We ran r2SCAN-L on Ga$_2$AlSb$_3$ (F222) and found that its average DOS within approximately ±0.2 eV of the Fermi level is 0.360 states/eV per atom.
When NbMo$_2$Te$_6$ (C2/m) is calculated with rev-vdW-DF2, the average DOS within approximately ±0.2 eV of the Fermi level is 0.324 states/eV per atom.
When PdSe2 (P63/mmc) is calculated with HSE12, the average DOS within approximately ±0.2 eV of the Fermi level is 0.399 states/eV per atom.
We ran HSE06+D3(BJ) on Hf$_3$Te$_2$ (I4/mmm) (+1.5% uniaxial strain along [100]) and found that its average DOS within approximately ±0.2 eV of the Fermi level is 0.306 states/eV per atom.
We ran optB88-vdW on Sr$_3$Pt (P6$_3$22) (remark: doubtful: the average over energy may be far from the value at the Fermi level itself, and can even change the other way) and found that its average DOS within approximately ±0.2 eV of the Fermi level is 0.534 states/eV per atom.
When Cu$_7$Cd (Fm$\bar{3}$m) is calculated with optB88-vdW, the average DOS within approximately ±0.2 eV of the Fermi level is 0.317 states/eV per atom.
When Co$_2$NiGa$_3$ (P4/mmm) (-0.5% biaxial strain in the (001) plane) is calculated with OFR2, the average DOS within approximately ±0.2 eV of the Fermi level is 0.456 states/eV per atom, the energy relative to the unstrained structure is -0.090 meV per atom and the average in-plane normal stress (+ tensile, − compressive) is -0.260 GPa.
We ran HSE12s on AuPd$_4$ (I4/mmm) and found that its average DOS within approximately ±0.2 eV of the Fermi level is 0.902 states/eV per atom.